According to DD-PBE0 on HSE06 geometries, Mg on Hf's site next to interstitial Li in monoclinic HfO2 (P21/c) (charge 0, spin 1/2, about C1 symmetry, nucleus: O with 3 Hf at 2.03 to 2.15 Å, 2.83 Å from the atom with the most spin) (remark: this charge is never the stable one) has a ¹⁷O hyperfine coupling (Axx + Ayy + Azz)/3 of -5.74 MHz, a ¹⁷O anisotropic HFCC A_aniso (A∥ = A_iso + 2A_aniso) of -6.85 MHz, a ¹⁷O quadrupolar coupling constant CQ of -1.02 MHz and an atomic spin population (Voronoi partitioning) of 0.038 electrons.
According to PBEsol on HSE06 geometries, the Y-C pair (Y_Al–C_Al) in sapphire (Al₂O₃) (charge 0, spin 1/2, about C1 symmetry, nucleus: O with 1 C at 1.39 Å and 3 Al at 1.99 to 2.20 Å, 1.39 Å from the atom with the most spin) has a ¹⁷O hyperfine coupling (Axx + Ayy + Azz)/3 of -12.7 MHz, a ¹⁷O anisotropic HFCC A_aniso (A∥ = A_iso + 2A_aniso) of -13.4 MHz, a ¹⁷O quadrupolar coupling constant CQ of -8.51 MHz and an atomic spin population (Voronoi partitioning) of 0.074 electrons.
According to DD-PBE0 on HSE06 geometries, the N-Ga pair (N_O–Ga_Mg) in Mg1 O1 (charge +1, spin 1/2, about C2v symmetry, nucleus: O with 6 Mg at 2.08 to 2.12 Å, 3.01 Å from the atom with the most spin, mean of 2 alike) has a ¹⁷O hyperfine coupling (Axx + Ayy + Azz)/3 of 1.50 MHz, a ¹⁷O anisotropic HFCC A_aniso (A∥ = A_iso + 2A_aniso) of -0.11 MHz, a ¹⁷O quadrupolar coupling constant CQ of 0.34 MHz and an atomic spin population (Voronoi partitioning) of -0.002 electrons.
According to DFT-HSE06, the Ga-F pair (Ga_Zr–F_O) in baddeleyite (ZrO₂) (charge +1, spin 1/2, on the O site with 3 Zr at a mean 2.09 Å, about C1 symmetry, nucleus: O with 1 Ga at 1.90 Å and 2 Zr at 2.10 to 2.15 Å, 2.67 Å from the atom with the most spin) (remark: a lower, rearranged state exists) has a ¹⁷O hyperfine coupling (Axx + Ayy + Azz)/3 of -5.08 MHz, a ¹⁷O anisotropic HFCC A_aniso (A∥ = A_iso + 2A_aniso) of -5.82 MHz, a ¹⁷O quadrupolar coupling constant CQ of -3.38 MHz, a quadrupolar asymmetry parameter ηQ of 0.32, an atomic spin population (Voronoi partitioning) of 0.030 electrons and a site-projected net spin of s character (PAW sphere) of 0.001 electrons.
At the PBEsol on HSE06 geometries level, the vacancy-Zn pair (Va_O–Zn_Ga) in monoclinic Ga₂O₃ (charge 0, spin 1/2, on the O site with 3 Ga at a mean 1.91 Å and the Ga site with 6 O at a mean 2.00 Å, about C1 symmetry, nucleus: O with 3 Ga at 1.85 to 1.91 Å, 3.47 Å from the atom with the most spin) (remark: this charge is never the stable one) shows a ¹⁷O hyperfine coupling (Axx + Ayy + Azz)/3 of -19.6 MHz, a ¹⁷O anisotropic HFCC A_aniso (A∥ = A_iso + 2A_aniso) of -1.56 MHz, a ¹⁷O quadrupolar coupling constant CQ of 6.86 MHz and an atomic spin population (Voronoi partitioning) of 0.016 electrons.
At the DD-PBE0 on HSE06 geometries level, the N-La pair (N_O–La_Zr) in ordered Hf₀.₅Zr₀.₅O₂ (Pc) (polar orthorhombic phase, Hf and Zr in alternate (001) planes, charge +1, spin 1/2, on the O site with 2 Hf and 2 Zr at a mean 2.19 Å, about C1 symmetry, nucleus: O with 2 Zr at 2.12 to 2.27 Å and 2 Hf at 2.13 to 2.36 Å, 2.67 Å from the atom with the most spin) shows a ¹⁷O hyperfine coupling (Axx + Ayy + Azz)/3 of -2.66 MHz, a ¹⁷O anisotropic HFCC A_aniso (A∥ = A_iso + 2A_aniso) of -2.61 MHz, a ¹⁷O quadrupolar coupling constant CQ of -1.18 MHz and an atomic spin population (Voronoi partitioning) of 0.014 electrons.
According to DD-PBE0 on HSE06 geometries, the Sn-S pair (Sn_Si–S_O) in low quartz (SiO₂) (charge +1, spin 1/2, about C1 symmetry, nucleus: O with 2 Si at 1.58 to 1.63 Å, 3.01 Å from the atom with the most spin) has a ¹⁷O hyperfine coupling (Axx + Ayy + Azz)/3 of -3.13 MHz, a ¹⁷O anisotropic HFCC A_aniso (A∥ = A_iso + 2A_aniso) of -4.29 MHz, a ¹⁷O quadrupolar coupling constant CQ of -5.49 MHz and an atomic spin population (Voronoi partitioning) of 0.023 electrons.